When GdTeF in P4/nmm is calculated with r²SCAN, the incompressibility is 73 GPa.
When trilithium antimonide in No. 71 is calculated with PET-OMAD-S (machine-learned potential), the incompressibility is 33 GPa.
When V4CrNi in P4/mmm is calculated with PBEsol, the incompressibility is 219 GPa.
We ran rev-vdW-DF2 on SiSb2S4 in R-3m and found that its incompressibility is 39 GPa.
We ran PET-OMAD-S (machine-learned potential) on SnSc₃Te₂ in No. 71 and found that its incompressibility is 68 GPa.
We ran PET-OMat-S (machine-learned potential) on Ba4CaTe5 in I4/mmm and found that its incompressibility is 29 GPa.
When V₂ScYO₈ in No. 119 is calculated with PET-OMAD-S (machine-learned potential), the incompressibility is 141 GPa.
We ran PBEsol on In4S5Te in C2/m and found that its incompressibility is 48 GPa.
We ran HISS on ScSnIO6 in P312 and found that its incompressibility is 100 GPa.
We ran PBEsol on Ga₄Ca₂SO₇ in No. 160 and found that its incompressibility is 123 GPa.
When ordered CdSiP₁.₅As₀.₅ in No. 5 is calculated with PBEsol, the incompressibility is 79 GPa.
We ran PET-OMat-S (machine-learned potential) on Al2AsSb in P4/nmm (remark: doubtful: the cell is unstable against strain in DFT) and found that its incompressibility is 36 GPa.
When RhRbSe₂ in No. 166 is calculated with PBEsol, the incompressibility is 58 GPa.
When Sn₂AgCuN₂O₂ in No. 6 is calculated with MACE-MPA-0 (machine-learned potential), the incompressibility is 46 GPa.
When SnGeTe4 in P-42c is calculated with r²SCAN (remark: doubtful: it relaxed to a cell whose proportions differ from the given one's by over 8%), the incompressibility is 17 GPa.
When NbCu2 in I4/mmm is calculated with BEEF-vdW, the incompressibility is 140 GPa.
When AuAgLa₂O₆ in No. 6 is calculated with PBEsol, the incompressibility is 112 GPa.
We ran PET-OMAD-S (machine-learned potential) on LaAu4 in I4/mmm and found that its incompressibility is 106 GPa.
We ran MACE-MPA-0 (machine-learned potential) on Rh₃Sc₃Ge₂Si in No. 189 and found that its incompressibility is 144 GPa.
We ran MACE-MPA-0+D3(BJ) (machine-learned potential) on ordered Mg₀.₂₅Cd₀.₂₅Zn₀.₅Se in No. 121 and found that its incompressibility is 54 GPa.
We ran r²SCAN on niobium(II) sulfide in No. 187 and found that its incompressibility is 189 GPa.
We ran SevenNet-0 (machine-learned potential) on Pt₆MoTa in No. 187 and found that its incompressibility is 240 GPa.
We ran PBEsol on InAgCa₂ in No. 123 and found that its incompressibility is 40 GPa.
When CuNi₆Ta in No. 187 is calculated with PET-OMat-S (machine-learned potential), the incompressibility is 200 GPa.